Calculated properties

1. Rh2ZrAl in Fm-3m: r2SCAN colour CIELAB (L*) 66, colour CIELAB (a*) 14, colour CIELAB (b*) -8, colour CIELAB (C*) 16
2. NaSn2Cl5 in Pnnm: r2SCAN+rVV10 mean Bader basin volume (Na) 9.4 Å³, mean Bader basin volume (Sn) 23.9 Å³, mean Bader basin volume (Cl) 30.3 Å³